DFT results

formula	theory	remark	result
Si0.63Ti0.19Ba0.18Ox glass	r2SCAN+rVV10	a learned potential made the glass	mass per unit volume 3.155 g/cm^3; modulus of elasticity 55.176 GPa; average cation coordination number 4.739; mean bond distance 2.003 angstrom; formation energy per atom -3.103 eV/atom
amorphous Al75Ti25 oxide	r2SCAN+rVV10	a learned potential made the glass	volumetric mass density 3.45 g/cm^3